When the etch step (*Si)SiCl3 → *SiCl + SiCl2(g) (SiCl2 leaving; once the site has reacted with 2 HCl) on Si(111) capped by a monolayer of H, one on each topmost Si (periodic surface cell, 1.15 nm² in area) is calculated with r2SCAN+rVV10, the length of the newly formed Si-Cl bond in the product is 2.14 Å.
We ran r2SCAN+rVV10 on the etch step (*O)3SiBr + HCl(g) → (*O)2SiBrCl + *OH (HCl breaking the Si-O back bond) on α-cristobalite SiO$_{2}$(101) at a single-silanol coverage of 4.9 groups/nm² (simulation box with 1.63 nm² in-plane area) and found that its length of the newly formed Si–Cl bond in the product is 2.03 Å and its length of the newly formed O–H bond in the product is 0.96 Å.
We ran r2SCAN+rVV10 on the etch step (*N)2(*NH)Si(CF3) + HCl(g) → (*N)2(*NH)SiCl + CHF3(g) (HCl replacing CF3) on β-Si$_{3}$N$_{4}$(0001) slab capped with 6.0 NH$_{2}$/nm² and 6.0 NH/nm² (simulation box with 1.50 nm² in-plane area) and found that its length of the newly formed Si–Cl bond in the product is 2.10 Å.
When the etch step (*Ge)(*Si)SiCl2 + Cl(g) → (*Si)SiCl3 + *Ge• (Cl• breaking the Si-Ge back bond, from the Si side; once the site has reacted with 1 Cl2) on Si$_{0.5}$Ge$_{0.5}$(100)-(2×1) with its dimer atoms each bearing one Cl (periodic surface cell, 1.22 nm² in area) is calculated with r2SCAN+rVV10 (remark: includes the strain of a crowded layer; its electronic state is in doubt; one random arrangement of the alloy), the length of the newly formed Si-Cl bond in the product is 2.05 Å.